According to optB88-vdW, Sc$_4$TiN$_5$ in I4/mmm has a N(E) within ~0.2 eV of E$_F$ of 0.164 states/eV per atom. According to OFR2, the neutral V$_\text{Ge}$ defect (5-fold site) in SrMg$_4$Ge$_3$ in P4/mmm (32-atom host supercell) (remark: doubtful: the average over energy may be far from the value at the Fermi level itself, and can even change the other way) has a N(E) within ~0.4 eV of E$_F$ of 0.184 states/eV per atom. At the PET-OMAD-S (machine-learned potential) level, Y$_6$As$_4$PBi in C2/m shows a speed of sound (shear waves, polycrystal) of 2.762 km s⁻¹ and a Debye temperature from elastic constants of 314.3 K. At the r2SCAN+rVV10 level, the neutral V$_\text{Nb}$ defect in FeNbF$_6$ in Fm$\bar{3}$m (32-atom host supercell) shows a total spin moment per cell of 17 Bohr magnetons and a largest on-site spin moment of 3.808 Bohr magnetons.